Compound, Symmetry, System, Theory, Remark, Result
orthorhombic VIr, -, +2.4% uniaxial strain along [010], SG4, without LO-TO splitting, top zone-centre optical mode 339 cm⁻¹
CdSc2In, C2/m, -, GAM, -, DOS within ~0.4 eV of E_F 0.828 states/eV per atom
ordered Mg0.5Hg0.5SiP2, "I-4, #82", -, PET-MAD-S 1.6+D3(BJ) (machine-learned potential), -, compression modulus 80 GPa
ordered Sr0.5Ca0.5AlSiO4F, "C2, #5", -, DFT-LDA, doubtful: it includes the strain energy of another functional's geometry, formation enthalpy -3.46 eV per atom